- amorphous InGaZnO4 cooled from the melt at 3 K/ps, O atom (bonded to 2 In and 1 Ga; 3.68 Å from the defect) at interstitial H (charge -1; as a hydroxyl; nearest metals Ga at 2.4 Å, In at 2.7 Å, Ga at 2.7 Å, In at 2.9 Å and Ga at 3.2 Å): HSE06 on r²SCAN geometries (remark: such values missed their lab check; a learned potential made the glass; it may ionize in a larger cell; metals trap two of the electrons, and in HSE06 such forms are almost never as stable as charge +1) nuclear quadrupole coupling constant C_Q of ¹⁷O 4.94 MHz